Computed values

CuAu-type InGaAs₂ (at 1.5 gigapascals) was studied in PBEsol, where its lowest ω_opt(Γ) (< 0 if imaginary) equals 52.50 cm^-1. Within MACE-MPA-0 (machine-learned potential), rhombohedral AlBP₂ (space group R3m) is found to have a lowest ω_opt(Γ) (< 0 if imaginary) of 130.2 cm^-1. Within PBE, rhombohedral BaTiO3 (space group R3m) is found to have a lowest ω_opt(Γ) (< 0 if imaginary) of 162.3 cm^-1. Within PBE, BaSrF4 (space group P4/mmm) (+1% biaxial strain in the (100) plane) is found to have a lowest ω_opt(Γ) (< 0 if imaginary) of 97.40 cm^-1, a mean clamped-ion dielectric constant of 2.273 and an isotropically averaged refractive index n(λ → ∞) of 1.508. Within SevenNet-l3i5 (machine-learned potential), rhombohedral FeCoC₂O₆ (space group R3̄) is found to have a lowest ω_opt(Γ) (< 0 if imaginary) of 138.7 cm^-1. trigonal CdAs₂O₆ (space group P3̄1m) was studied in PBEsol, where its lowest ω_opt(Γ) (< 0 if imaginary) equals 133.6 cm^-1. Within r2SCAN, cubic RuTe₂ is found to have a lowest ω_opt(Γ) (< 0 if imaginary) of 104.8 cm^-1. hexagonal WMoSe₄ (space group P6̄m2) (under biaxial strain of +0.75% in the (0001) plane) was studied in PBE+D3(BJ), where its lowest ω_opt(Γ) (< 0 if imaginary) equals 28.35 cm^-1. trigonal AuInO₂ (space group P3m1) was studied in MACE-MPA-0 (machine-learned potential), where its lowest ω_opt(Γ) (< 0 if imaginary) equals 37.30 cm^-1. Within PBE, a sheet of HfSe2 (+2.4% uniaxial strain in its plane, at right angles to a shortest lattice vector) is found to have a lowest ω_opt(Γ) (< 0 if imaginary) of 86.67 cm^-1. Within PBEsol, rutile TiO₂ (under biaxial strain of -0.5% in the (001) plane) is found to have a lowest ω_opt(Γ) (< 0 if imaginary) of 78.96 cm^-1. L12 Ni₃Pt (space group Pm3̄m) was studied in PET-OMat-S (machine-learned potential), where its lowest ω_opt(Γ) (< 0 if imaginary) equals 152.9 cm^-1. monoclinic Al₈C₃Si₃ (space group C2/m) was studied in PET-OMat-S (machine-learned potential), where its lowest ω_opt(Γ) (< 0 if imaginary) equals -86.78 cm^-1. Cu2SbBr (space group R-3m) was studied in PET-OMat-S (machine-learned potential), where its lowest ω_opt(Γ) (< 0 if imaginary) equals -50.01 cm^-1. Within WC, tetragonal KCdSb (space group P4/nmm) (under biaxial strain of +2% in the (001) plane) is found to have a lowest ω_opt(Γ) (< 0 if imaginary) of 42.47 cm^-1. Within PBE+D3(BJ), bismoclite (BiOCl) is found to have a lowest ω_opt(Γ) (< 0 if imaginary) of 68.20 cm^-1.